Simulation summary

## AlPt$_{3}$ in Pm$\bar{3}$m, ε$_{biax}$ = +1.6% in the (001) plane
MEAM (force field) results
strain energy per atom: 5.729 meV per atom
mean in-plane normal stress in the tension-positive convention: 3.792 GPa

## alpha-lithium aluminate in R$\bar{3}$m, ε$_{biax}$ = -1.2% in the (0001) plane
rigid-ion Morse (force field) results
strain energy per atom: 3.857 meV per atom
mean in-plane normal stress in the tension-positive convention: -6.614 GPa